DFT results

With optB86b-vdW, we obtain for an antiparallel bilayer of HfS2 on ZrS2 in AbC CbA stacking (stacking listed bottom to top, anions in uppercase, layers strained to a common in-plane lattice constant) (remark: not checked against measurements; sensitive to the choice of valence shells) an energy relative to AbC AcB stacking of 61.40 meV per unit cell and an interlayer spacing between the facing atomic planes of 3.472 Å.
Calculations on Si on Ga's site in zinc-blende GaP [F-43m] with r2SCAN with HSE06 band edges (remark: not converged with the cell's size; this method missed its lab check) yield a transition level above valence band (+1/0) of 2.00 eV and a transition level below conduction band (+1/0) of 0.25 eV. Measurements on GaP (zincblende, F-43m) find a defect level below the conduction band of 0.085 eV (for Si, donor, Ga site) and a defect level below the conduction band of 0.082 eV (for Si, donor).